First-principles data

NO on fully dehydroxylated α-quartz SiO₂(0001), closed by siloxane bridges, 0.70 intact molecules per nm² by r²SCAN+rVV10 → smallest interatomic distance between non-bonded adsorbate N and surface O atoms 2.93 angstrom, largest N-O bond length change upon adsorption 0.001 angstrom